{"compound": "Sn2Pb2S3Se", "space_group": "Pmmm, no. 47", "method": "DFT-HSE06", "remark": "doubtful: it includes the strain energy of another functional's geometry", "energy of mixing from Pb4S3Se and Sn4S3Se in the Pmmm structure [meV/atom]": 3.665}